DFT results

a-Al2O3 (7.2 F/nm²), F atom (bonded to H, and to Al of the surface; donating an H bond to F) of intact adsorbed HF, at a coverage of 0.90/nm² by PBEsol ΔSCF on r2SCAN+rVV10 geometries (remark: its lab check passed, but had no case like this; one small patch, and a learned potential made the glass; the surface is metastable, as it has a lower form; at best metastable, as a reacted form is lower; a bond of the surface opens) → F 1s XPS binding energy referred to the vacuum level of the surface before adsorption and calibrated to a single measured peak 694.07 eV
Mo(110)-(2×1) with 0.5 ML of O in threefold hollow sites, F atom (in F4Mo; bonded to Mo; one of 3 alike) of reacted MoF6 (split into F4Mo (on Mo and O) and 2 × F (on Mo)), at a coverage of 0.89/nm² by RPBE ΔSCF on r2SCAN+rVV10 geometries (remark: its lab check passed, but had no case like this; other products may be lower) → F 1s core-level binding energy (CLBE, Fermi-level reference, aligned to one measured peak) 683.78 eV
pristine (-111) facet of m-HfO2, F atom (bonded to Mo; F-Mo 1.84 Å) of intact adsorbed MoF6, at a coverage of 0.76/nm² by HSE06 ΔSCF on r2SCAN+rVV10 geometries (remark: its lab check passed, but had no case like this; at best metastable, as a reacted form is lower; less sure, as electrons probably drifted into a level that the hole pulls down) → F 1s XPS binding energy referred to the vacuum level of the surface before adsorption and calibrated to a single measured peak 690.48 eV
clean Cu(111) surface, F atom (bonded to C; one of 4 alike) of intact adsorbed C2F4, at a coverage of 1.14/nm² by PBEsol ΔSCF on r2SCAN+rVV10 geometries (remark: its lab check passed, but had no case like this) → F 1s core-level binding energy (CLBE, Fermi-level reference, aligned to one measured peak) 685.64 eV